Simulation summary

Crystal & Symmetry & Case & Functional & Volume [Å³/atom] \\
\hline
ordered Si0.5Ge0.5 & No. 91 & - & GFN1-xTB (tight binding) & 23 \\
TaBi2NaO6 & No. 146 & R3 ordered phase, 50% dissimilar pairs & MACE-MPA-0 (machine-learned potential) & 15 \\